1. B3 zinc(II) oxide: HSE12s theoretical widest DOS gap near the Fermi level EF 2.856 eV, theoretical E_LUMO − E_HOMO 2.856 eV; vs expt.: band gap = 3.27 eV (zinc blende)